First-principles data

LDA gives the (110) Cs2 F6 Fe1 Rb1 surface (Fm3̄m) (slab thickness = 9.7 Å) a net magnetic moment μ of 0.50 Bohr magnetons per atom.
HSE06 gives the (101̄0) Ge2 Mn3 Si1 Zr3 surface (P6̄2m) (slab thickness = 5.7 Å) a net magnetic moment μ of 1.05 Bohr magnetons per atom.
HSE06 gives Co3 Fe1 Mn1 Pd3 (C2/m) a net magnetic moment μ of 1.82 Bohr magnetons per atom.
r²SCAN predicts that a film, in (100) orientation, of Fe4 Ge2 Y1 (ca. 7 Å thick) has a net magnetic moment μ of 1.20 Bohr magnetons per atom.